DFT results

* V3BiSb (R-3m, no. 166): optB86b-vdW (remark: doubtful: it includes the strain energy of another functional's geometry) energy of mixing from V3Sb2 and V3Bi2 in the R-3m structure 19.83 meV/atom